First-principles data

Formula  Space group  Method  Cell length a [angstrom]  Cell parameter along the b axis [angstrom]  Cell parameter along the c axis [angstrom]
TbLaMn8C2  Amm2  GGA-PBE  6.921  8.921  5.304